Computed values

When the (131) surface of BaSc3Te6 in C2/m is calculated with r2SCAN, the surface formation energy is 0.36 J/m2.

We ran r2SCAN on a NH$_{4}$WO$_{3}$(210) slab in P$\bar{4}$m2, No. 115 and found that its surface formation energy is 0.86 J/m2.

When the (211) surface of TaWSi4 in P4/mmm is calculated with r2SCAN, the surface formation energy is 2.44 J/m2.

When a Cu$_{6}$Mg$_{2}$Si$_{3}$(110) slab in Ibam, No. 72 is calculated with r2SCAN (remark: perhaps lowered by a distortion), the surface formation energy is 0.75 J/m2.

We ran r²SCAN+rVV10 on the (210) surface of AgBiSe2 in Fd-3m and found that its surface formation energy is 0.59 J/m2.

When a Ra$_{2}$GeO$_{4}$(010) slab in Pnma, No. 62 is calculated with r2SCAN, the surface formation energy is 0.71 J/m2.

When the (211) surface of Ca3InO in Pm-3m is calculated with r2SCAN, the surface formation energy is 0.88 J/m2.

We ran r2SCAN on the (110) surface of NaFeS2 in C2/c and found that its surface formation energy is 0.19 J/m2.

We ran PBEsol on a SnWTaHf(010) slab in Cmcm, No. 63 and found that its surface formation energy is 1.08 J/m2.

When a TaKSe$_{2}$(10$\bar{1}$2) slab in P6$_{3}$/mmc, No. 194 is calculated with r²SCAN+rVV10, the surface formation energy is 0.65 J/m2.

We ran r2SCAN on the (310) surface of K3Bi2V3O12 in C2/c and found that its surface formation energy is 0.50 J/m2.

We ran r2SCAN on an AlGaCo(212) slab in Pnma, No. 62 (no spin) and found that its surface formation energy is 1.62 J/m2.

We ran r2SCAN on the (01-15) surface of Ra3PbO in R-3 and found that its surface formation energy is 0.15 J/m2.

When a SnPd$_{3}$Mg$_{6}$(0001) slab in P$\bar{3}$m1, No. 164 is calculated with r2SCAN, the surface formation energy is 0.71 J/m2.

When a body-centered cubic SF$_{6}$(321) slab is calculated with r²SCAN+rVV10 (remark: perhaps lowered by a distortion), the surface formation energy is 0.05 J/m2.

We ran PBEsol on a L21 AlCu$_{2}$Sc(331) slab and found that its surface formation energy is 1.73 J/m2.